First-principles data

compound & symmetry & system & theory & remark & result \\
\hline
trigonal Sc$_{2}$GaN$_{3}$ & P3m1 & - & PET-MAD-S 1.6 (machine-learned potential) & - & heat of formation -1.5 eV atom⁻¹ \\
B2 RuZr & Pm$\bar{3}$m & +1.2% (001) biaxial strain & DFT (r2SCAN) & without LO-TO splitting & ω$_{max}$(Γ) 180 1/cm \\
orthorhombic ReMo$_{2}$TaS$_{8}$ & Pmm2 & - & vdW-DF-C09 & - & calculated E$_{g}$ 0.0 eV \\
tetragonal Ni$_{2}$Pd & I4/mmm & - & DFT (PBE) & - & net magnetic moment μ 0.6 Bohr magnetons per atom \\